When orthorhombic copper cadmium germanium selenide [Aem2, No. 39] is calculated with SevenNet-l3i5 (machine-learned potential), the formation energy is -0.33 eV/atom.

We ran mBEEF on tetragonal CeScSi [I4/mmm, No. 139] (remark: doubtful: the cell isn't fully relaxed) and found that its formation energy is -0.62 eV/atom.

We ran MS-B86bl on Fe2GaSi [P4/mmm] and found that its formation energy is -0.29 eV/atom.

We ran r2SCAN+D3(BJ) on C12H12Cl4AuN2 [P-1] (remark: doubtful: a missing or small moment may come from starting with too little spin, or none) and found that its formation energy is -0.21 eV/atom.

We ran DFT (LDA) on tetragonal Fe6Sc2N [P4/mmm, No. 123] (remark: doubtful: it includes the strain energy of another functional's geometry) and found that its formation energy is -0.27 eV/atom.

We ran DFT (PBEsol) on hexagonal Cr3Ge [P6_3/mmc, No. 194] and found that its formation energy is 0.01 eV/atom.

When orthorhombic In2AlPSb2 [F222, No. 22] is calculated with PET-OMAD-S (machine-learned potential), the formation energy is 0.04 eV/atom.

We ran DFT (r2SCAN) on LaMnCoP2 [F222] (remark: doubtful: it includes the strain energy of another functional's geometry) and found that its formation energy is -0.96 eV/atom.

We ran DFT (PBEsol) on monoclinic Pb7STe6 [C2/m, No. 12] and found that its formation energy is -0.38 eV/atom.

We ran LAK on orthorhombic AgZn5 [Cmmm, No. 65] (remark: doubtful: it includes the strain energy of another functional's geometry) and found that its formation energy is 0.07 eV/atom.

When tetragonal CaRuC [P4/nmm, No. 129] is calculated with DFT (PBEsol), the formation energy is 0.05 eV/atom.

When orthorhombic CsAgZnSe2 [Cmme, No. 67] is calculated with r2SCAN+D4, the formation energy is -0.86 eV/atom.

When cubic HfNi4Cd [F-43m, No. 216] is calculated with hybrid DFT (HSE06), the formation energy is -0.27 eV/atom.

We ran DFT (r2SCAN) on monoclinic ScLaRu2O6 [C2/m, No. 12] and found that its formation energy is -2.06 eV/atom.

When tetragonal LuZrN2 [P4/mmm, No. 123] is calculated with AM05, the formation energy is -2.09 eV/atom.

We ran rMS-RPBEl on monoclinic CF2OS [P2_1/c, No. 14] (remark: doubtful: it includes the strain energy of another functional's geometry) and found that its formation energy is -0.90 eV/atom.